Simulation summary

Formula  Space group  Case  Theory  Remark  Result
the reaction RhF6* → RhF5* + F* on Al/Rh-terminated RhAl(110) precovered with 4.0 C2H5 per nm²  -  1.01 nm² cell  harmonic transition-state theory on r2SCAN+rVV10//rev-vdW-DF2  the same calculation in rev-vdW-DF2 missed its lab check on clean surfaces' barriers; the layer rearranges into a higher form than its reference, and a lower one may exist; an adsorbed state may be short-lived; it may split as it lands; may be too fast, as any rise to the separated fragments isn't counted  log10 k_f(200 °C) in s⁻¹ 13.0; log10 k_f(300 °C) in s⁻¹ 13.1; log10 k_f(400 °C) in s⁻¹ 13.1
rutile TiO2  #136  chromium replacing titanium, μ_tot(q = 0) = 2 μB, μ_tot(q = -1) = 3 μB  DFT (r2SCAN)  depends on the cell's size; such values missed their lab check  Franck–Condon relaxation energy in charge state 0 after a vertical transition from charge state -1 0.71 eV; dimensionless Huang–Rhys coupling constant S for the defect relaxing in charge state 0 from its charge -1 geometry 18; accepting-mode phonon energy ħΩ for charge state 0, along the 0/-1 configuration coordinate 29 meV; Franck–Condon relaxation energy in charge state -1 after a vertical transition from charge state 0 0.85 eV; dimensionless Huang–Rhys coupling constant S for the defect relaxing in charge state -1 from its charge 0 geometry 22; accepting-mode phonon energy ħΩ for charge state -1, along the 0/-1 configuration coordinate 31 meV
β-Si3N4(0001) with 6.0 NH2 and 6.0 NH per nm²  -  reaction N-H* + As(NMe2)3 → N-As(NMe2)2* + HNMe2 (first ligand exchange), 1.50 nm² cell  RPBE//r2SCAN+rVV10  r2SCAN+rVV10 missed its lab check on barriers; includes a rearrangement after desorption  overall energy barrier including desorption (largest rise from any state to a subsequent one) 2.02 eV
hexagonal La2O3  P-3m1  Hf on La's site next to a vacancy of O, charge 0, spin 1/2, on the O site with 4 La at a mean 2.39 Å, about Cs symmetry, nucleus: La with 7 O at 2.37 to 2.78 Å, 3.86 Å from the atom with the most spin  hybrid DFT (HSE06)  this charge is never the stable one  N↑ − N↓ in the atom's Voronoi cell 0.040 electrons; site-projected net spin of p character (PAW sphere) 0.001 electrons; N_d↑ − N_d↓ in the atom's PAW sphere 0.017 electrons; N_f↑ − N_f↓ in the atom's PAW sphere 0.006 electrons
In-Zn-O in the amorphous phase (In:Zn at. ratio 1:2)  -  O atom (bonded to 2 In and 2 Zn; 3.82 Å from the defect) at an O vacancy (charge 0; the missing O was bonded to 1 In and 2 Zn; nearest metals Zn at 1.6 Å, Zn at 1.6 Å, In at 1.9 Å, Zn at 3.3 Å and Zn at 3.4 Å)  HSE06 on r2SCAN geometries  such values missed their lab check; a learned potential made the glass  ¹⁷O C_Q 1.59 MHz
amorphous In-Ga oxide (In:Ga = 1:2)  -  Ga atom (bonded to 4 O; 3.13 Å from the defect) at an O vacancy holding two H (charge +2; as one H on metal and a hydroxyl; the missing O was bonded to 3 Ga; nearest metals Ga at 1.8 Å, Ga at 2.3 Å, Ga at 2.7 Å, Ga at 3.0 Å and Ga at 3.0 Å)  LAK on r2SCAN geometries  such values missed their lab check; a learned potential made the glass  C_Q (e²qQ/h) of ⁷¹Ga -14.8 MHz
interstitial H near the interface of GeO2 on Ge(001)  -  0.3 Å into the amorphous GeO2 from interface 1, bonded to 1 O at charge +1, bonded to 1 Ge at charge -1  DFT (r2SCAN)  one site in one model; shallow levels aren't counted; includes a wider rearrangement of the stack  stable charge state q for E_F = E_V (Ge) 1 e; stable charge state with the Fermi level at the conduction band minimum of Ge -1 e
gaseous TiCl3(dmae)  -  name: trichloro(2-dimethylaminoethoxo)titanium  ωB97M-V//ωB97X-D3(BJ)  -  Ti(3d) character of the attached electron's orbital at the anion's equilibrium geometry 78 %; Cl(3p) character of the attached electron's orbital at the anion's equilibrium geometry 14 %; weight of the relaxed anion's excess-electron orbital outside the span of the occupied free-atom shells 7 %; rms radius of the anion orbital holding the extra electron after geometry relaxation 1.3 Å